{"compound": "Ga2 O7 Si2", "space_group": "P2₁/c", "method": "r2SCAN (on a learned potential's structures, which DFT didn't relax again where its forces were small, with any size correction from that potential's own relaxations)", "remark": "here with no correction for the supercell's size", "migration barrier for interstitial H in all three directions [eV]": 0.979}
{"compound": "Al1 O6 Y3", "space_group": "Cmc2₁", "method": "r2SCAN (on a learned potential's structures, which DFT didn't relax again where its forces were small, with any size correction from that potential's own relaxations)", "remark": "here with no correction for the supercell's size", "migration barrier for interstitial H in all three directions [eV]": 0.691}
{"compound": "orthorhombic yttrium orthoaluminate", "method": "r2SCAN (on a learned potential's structures, which DFT didn't relax again where its forces were small, with any size correction from that potential's own relaxations)", "migration barrier for interstitial H in all three directions [eV]": 0.596}
{"compound": "Al1 Ga7 O12", "space_group": "P-1", "method": "r2SCAN (on a learned potential's structures, which DFT didn't relax again where its forces were small, with any size correction from that potential's own relaxations)", "migration barrier for interstitial H in all three directions [eV]": 1.213}